A carbon-on-nitrogen substitution adjacent to the nitrogen vacancy in β-Si₃N₄ (on N bonded to 3 Si at 1.74 Å on average and N bonded to 3 Si at 1.74 Å on average, magnetization 0 μB per cell at charge -2 and 1 μB per cell at charge -3) was studied in DD-r2SCAN (remark: the pair isn't bound at some charges; such barriers missed their lab check, and real ones can be far lower), where its ΔEb for electron capture, q = -2 (classical, from potential energy curves along the configuration coordinate) equals 0.00 eV and its nonradiative electron capture barrier in the Marcus approximation, charge state -2 before capture equals 0.01 eV.
the gas-phase ligand exchange Cu(P(CH3)3)(acac) + SiH3N(CH3)2 → Cu(N(CH3)2)(P(CH3)3) + SiH3OC(CH3)(CHC(CH3)(O)) (acac: acetylacetonate) was studied in ωB97M-V//ωB97X-D3(BJ) (remark: not checked against measurements; the saddle lies below the separated products), where its activation enthalpy at 298 K relative to the separated reactants on the singlet surface equals 30.8 kJ mol⁻¹.
Within rev-vdW-DF2, an ordered monolayer of the phosphonic acid C10H6F17O3P (R-PO(OH)2 → RPO3H* + H*, R = 1H,1H,2H,2H-perfluorodecyl, H* on a surface anion) on clean monoclinic ZrO₂(001) (3.73 molecules/nm², 1 per cell) (remark: this kind of calculation missed its lab check; such tilts were far too large) is found to have a cant angle of the chains from the surface normal of 23 deg.
Within LAK on r2SCAN geometries, an O atom (bonded to 3 Ga; 2.61 Å from the defect) at interstitial H (charge -1; as H on metal; nearest metals Ga at 1.6 Å, In at 2.0 Å, In at 3.3 Å, Ga at 3.4 Å and Ga at 3.5 Å) in indium gallium oxide (amorphous, 1 In per 5 Ga) (remark: such values missed their lab check; a learned potential made the glass; usually not the lowest form at this charge) is found to have a ¹⁷O NMR quadrupolar coupling parameter C_Q of 4.82 MHz.
A rhodium-on-iridium substitution in IrSi (space group Pnma) (element-rich limits at μi = μi(pure element) or where a vacancy formation energy reaches zero, other compounds neglected) was studied in r2SCAN (remark: not checked against measurements), where its heat of solution of bulk rhodium at the Ir-rich limit equals -0.29 eV and its heat of solution of bulk rhodium at the Si-rich limit equals -1.75 eV.
Within r2SCAN+rVV10, the ligand transfer F* + AlCl(CH3)2 → Cl* + AlF(CH3)2, which hands Cl to a top Ga atom (originally bonded to 3 F and 2 O; already with 2 Cl in place of as many F) on fluorinated β-Ga₂O₃(010) with 11.6 F/nm² (lateral cell area of 1.37 nm²) (remark: not checked against measurements; the surface is metastable, as it has a lower form) is found to have an energy of the most strongly bound state found relative to the separated reactants of -2.90 eV.
the gas-phase reaction Ta(OH)₃Br₂ + H₂O → Ta(OH)₄Br + HBr was studied in PW6B95-D3(BJ)//ωB97X-D3(BJ) (remark: the same calculation in ωB97M-V missed its lab check on transition metals' reaction enthalpies), where its reaction enthalpy ΔHr (298 K) equals 10.0 kJ mol⁻¹.
A sulfur-on-oxygen substitution in cassiterite (SnO₂) (lowest-energy configuration for each charge state) was studied in DD-r2SCAN (remark: not checked against measurements), where its minimum principal component of the elastic dipole tensor for q = 0 (positive = expansive) equals 5.3 eV, its intermediate principal elastic dipole component, charge 0 (sign convention: positive = expansive) equals 19.3 eV and its largest principal value of the elastic dipole tensor in charge state 0 (positive for lattice expansion) equals 30.2 eV.